Zr2AuAl2 in C2/m / DFT (r2SCAN) / CIE 1976 lightness: 75 / color coordinate a*: 3 / b*: 3 / chroma (C*ab): 5
trigonal Cr2S3 / DFT (r2SCAN) / shear modulus μ: 55.1 GPa / tensile modulus: 132 GPa / Poisson's ratio (μ): 0.20 / density: 3.85 g/cm^3 / bulk modulus −V(∂P/∂V): 74.0 GPa / Ranganathan–Ostoja-Starzewski anisotropy index: 0.11 [experiment: density 3.87 g/cm³ (hexagonal)]
Rh6PtGa in No. 12 / DFT (r2SCAN) / elastic tensor component C46: 3.9 GPa
MgRuSi in No. 107 / DFT (r2SCAN) / worst-axis ρ0λ: 131 ×10⁻¹⁶ Ω m²